Calculated properties

| formula | system | theory | remark | fraction of reflected electrons with conserved in-plane wavevector | probability of electron reflection into another band |
|---|---|---|---|---|---|
| fcc Rh(100) with 4.3 O atoms per nm², deposited at random and annealed | mean of 2 samples, 116 Å² surface cell | DFT (r2SCAN) | not checked against measurements; the samples are probably one ordered structure | 0.26 | 0.51 |
| (110) face of bcc tungsten carrying 4.4 Cl atoms/nm² annealed from a random as-deposited configuration | average of 2 samples, 114 Å² surface supercell | DFT (r2SCAN) | not checked against measurements | 0.61 | 0.25 |
| O/Cu(111) (fcc Cu) at 7.9 O atoms/nm² after random deposition and annealing | average of 2 samples, 89 Å² surface supercell | DFT (r2SCAN) | not checked against measurements | 0.36 | 0.00 |
| hcp Ru(0001) with one adsorbed Ru atom per cell | lateral cell area of 101 Å² | DFT (r2SCAN) | not checked against measurements | 0.61 | 0.34 |
| fcc Al(111) roughened by a compact island of about half a monolayer of its own atoms | lateral cell area of 111 Å² | DFT (r2SCAN) | not checked against measurements | 0.36 | 0.10 |
| bcc Mo(100) with 3.8 Cl atoms per nm², deposited at random and annealed | mean of 2 samples, 159 Å² surface cell | DFT (r2SCAN) | not checked against measurements; the bare face reconstructs in this cell | 0.64 | 0.39 |
| Al-terminated θ-CuAl₂(110) surface with one Cu adatom per supercell | cut with its top layer 1.35 Å above the next (Al) layer, termination variant 1, 163 Å² surface cell | DFT (r2SCAN) | not checked against measurements | 0.91 | 0.18 |